1. reaction CHNH* → HCN* + H* on Si-terminated ZrSi2(021) (axes c < a < b): RPBE//rev-vdW-DF2 (remark: not checked against measurements) reaction energy with each species adsorbed separately 0.18 eV
2. the reaction AlH2Cl* → AlH2* + Cl* on Al/Ir-terminated IrAl(110): rev-vdW-DF2 (remark: this method puts whole depositions too far uphill; a bond is so stretched that an adsorbate may be little more than its pieces) reaction energy with each species adsorbed separately 0.83 eV
3. dissociation of adsorbed AlH3(N(CH3)3) into adsorbed AlH3 and adsorbed N(CH3)3 on Rh(111): rev-vdW-DF2 (remark: this method puts whole depositions too far uphill) reaction energy with each species adsorbed separately 0.35 eV
4. loss of one H atom from adsorbed CH3CCH to the Al/Sc-terminated Al3Sc(111) surface, leaving CH2CCH* and H*: optB88-vdW//rev-vdW-DF2 (remark: not checked against measurements) reaction energy with each species adsorbed separately 0.28 eV
5. splitting of chemisorbed CH3CH2CH2 into adsorbed CH3CHCH2 and a hydrogen adatom on Si-terminated WSi2(112) with the tetragonal structure: RPBE//rev-vdW-DF2 (remark: not checked against measurements) reaction energy with each species adsorbed separately 0.34 eV
6. splitting of adsorbed SiBrI into adsorbed SiBr and one iodine adatom on the silicon-terminated (210) face of HfSi (axis lengths b < c < a): RPBE//rev-vdW-DF2 (remark: not checked against measurements) reaction energy with each species adsorbed separately -0.23 eV
7. scission of SiHF3* into SiHF2* and F* on the (011) face of PtSi terminated by Si (axes b < a < c): r2SCAN+rVV10//rev-vdW-DF2 (remark: not checked against measurements) reaction energy with each species adsorbed separately -1.20 eV
8. amorphous Al2O3 with 7.2 OH per nm², reaction [C3H7O]* + MoO2Cl2 → Cl* + [C3H7O]MoO2Cl at a full inhibitor layer of isopropanol (bound by iPrOH + OH* → C3H7O* + H2O; 3.6 per nm²), less one molecule per cell,, 1.11 nm² cell: rev-vdW-DF2//r2SCAN+rVV10 (remark: not checked against measurements; one patch of a glass that a learned potential made; the slab has a lower form) reaction energy from the separated reactants to the adsorbed products -0.74 eV, net reaction energy with reactants and products at infinite separation -0.14 eV